With rev-vdW-DF2, we obtain for atomic P on the N-terminated ε-TaN(10-11) surface (phosphorus in the energetically favored site, area density 1.2 nm⁻²) a height of P above the clean surface's top atoms of 0.95 Å, a distance from P to the nearest Ta of 2.50 Å, a distance from P to the nearest N of 2.88 Å and a Bader charge of P of -0.94 e.